First-principles data

formula	space group	method	result
Sc3CuAl3Si2	P-62m	r²SCAN	Sc 3d contribution to N(EF) in states per eV per Sc atom 0.72; Cu 3d contribution to N(EF) in states per eV per Cu atom 0.16; Al 3p contribution to N(EF) in states per eV per Al atom 0.22; Si 3p contribution to N(EF) in states per eV per Si atom 0.24
Ca2Au2Ga	Immm	r²SCAN	Ca 3d contribution to N(EF) in states per eV per Ca atom 0.34; Au 5d contribution to N(EF) in states per eV per Au atom 0.088; Ga 4s contribution to N(EF) in states per eV per Ga atom 0.041; Ga 4p contribution to N(EF) in states per eV per Ga atom 0.92
Ca5Zn4Ga	P4/mmm	r²SCAN	Ca 3d contribution to N(EF) in states per eV per Ca atom 0.54; Zn 3d contribution to N(EF) in states per eV per Zn atom 0.005; Ga 4s contribution to N(EF) in states per eV per Ga atom 0.037; Ga 4p contribution to N(EF) in states per eV per Ga atom 0.56
Co3NiAs4	Pm	r²SCAN	Co 3d contribution to N(EF) in states per eV per Co atom 0.49; Ni 3d contribution to N(EF) in states per eV per Ni atom 0.37; As 4s contribution to N(EF) in states per eV per As atom 0.038; As 4p contribution to N(EF) in states per eV per As atom 0.21
Ta2MnRh9	P4/mmm	r²SCAN	Ta 5d contribution to N(EF) in states per eV per Ta atom 0.36; Mn 3d contribution to N(EF) in states per eV per Mn atom 0.49; Rh 4d contribution to N(EF) in states per eV per Rh atom 0.69
La6CP2Se3	C2/m	r2SCAN+rVV10	La 5d contribution to N(EF) in states per eV per La atom 0.55; La 4f contribution to N(EF) in states per eV per La atom 0.068; C 2p contribution to N(EF) in states per eV per C atom 0.088; P 3p contribution to N(EF) in states per eV per P atom 0.063; Se 4p contribution to N(EF) in states per eV per Se atom 0.057
La2Pd3AuGe4	P-4m2	r²SCAN	La 5d contribution to N(EF) in states per eV per La atom 0.58; La 4f contribution to N(EF) in states per eV per La atom 0.097; Pd 4d contribution to N(EF) in states per eV per Pd atom 0.24; Au 5d contribution to N(EF) in states per eV per Au atom 0.13; Ge 4s contribution to N(EF) in states per eV per Ge atom 0.053; Ge 4p contribution to N(EF) in states per eV per Ge atom 0.39
Cu2ZrSb2O4Se2	I4/mmm	r²SCAN	Cu 3d contribution to N(EF) in states per eV per Cu atom 0.011; Zr 4d contribution to N(EF) in states per eV per Zr atom 0.002; Sb 5s contribution to N(EF) in states per eV per Sb atom 0.004; Sb 5p contribution to N(EF) in states per eV per Sb atom 0.003; O 2p contribution to N(EF) in states per eV per O atom 0.002; Se 4p contribution to N(EF) in states per eV per Se atom 0.019
DyZn5Al3	I4/mmm	r²SCAN	Dy 5d contribution to N(EF) in states per eV per Dy atom 0.43; Zn 3d contribution to N(EF) in states per eV per Zn atom 0.007; Al 3p contribution to N(EF) in states per eV per Al atom 0.17
MgPd8Sb2	Immm	r²SCAN	Pd 4d contribution to N(EF) in states per eV per Pd atom 0.20; Sb 5s contribution to N(EF) in states per eV per Sb atom 0.053; Sb 5p contribution to N(EF) in states per eV per Sb atom 0.37
LiCoGa5	P4/mmm	r²SCAN	Co 3d contribution to N(EF) in states per eV per Co atom 0.74; Ga 4s contribution to N(EF) in states per eV per Ga atom 0.062; Ga 4p contribution to N(EF) in states per eV per Ga atom 0.25
IrAgZn2	P4/mmm	r²SCAN	Ir 5d contribution to N(EF) in states per eV per Ir atom 0.41; Ag 4d contribution to N(EF) in states per eV per Ag atom 0.036; Zn 3d contribution to N(EF) in states per eV per Zn atom 0.010